## distorted cubic TaN(100) without adsorbates, Pt atom (bonded to 4 C, and to Ta of the surface) of intact adsorbed Pt(MeCp)Me3, coverage 0.65 × 10¹⁴ cm⁻²
r2SCAN on r2SCAN+rVV10 geometries results
remark: the thin slab distorts; the surface is metastable, as it has a lower form; partly dissociated, with a bond stretched by over 18%
ground-state q_Bader(Pt): 0.18 e
Bader atomic charge q(Pt) in the core-hole final state, hole charge counted: 0.24 e
change in adsorbate Bader electron population from the ground state to the core-hole state (overestimates electron transfer): 0.62

## Pt(111) (clean surface), surface Pt atom (bonded to 9 Pt, and to Al of the adsorbate; level with the adsorbate-free surface's top heavy atom; one of 3 alike) beside reacted AlEt3 (split into C2H5Al (on Pt) and 2 × C2H5 (on Pt)), coverage 0.94 × 10¹⁴ cm⁻²
r2SCAN on r2SCAN+rVV10 geometries results
remark: other products may be lower
ground-state q_Bader(Pt): -0.45 e
Bader atomic charge q(Pt) in the core-hole final state, hole charge counted: -0.32 e